Within LDA, a neutral copper interstitial defect (Cu_i) in TlAlI4 [P21/c, #14] (relative to the pure elements, supercell of 24 atoms) (remark: doubtful: it includes the strain energy of another functional's geometry) is found to have a defect formation energy of 1.93 eV.